First-principles data

MACE-MPA-0 (machine-learned potential) run on Lu2Si3N4O3 [P-421m, no. 113], (100) face, 7.6 Å slab finished: E_surf = 2.11 J/m^2
RPBE run on ordered Cd0.5Hg0.5S [P3m1, no. 156], (11-20) face, 6.3 Å slab (remark: doubtful: it includes the strain energy of another functional's geometry) finished: E_surf = 0.15 J/m^2
PBE run on MnFeCo [P3m1, no. 156], (11-20) face, 4.8 Å slab (remark: doubtful: it includes the strain energy of another functional's geometry) finished: E_surf = 3.02 J/m^2
PBE+D3 run on LiBaGaP2 [I-4m2], (100) surface, 6.0 Å film (remark: doubtful: it includes the strain energy of another functional's geometry) finished: E_surf = 1.18 J/m^2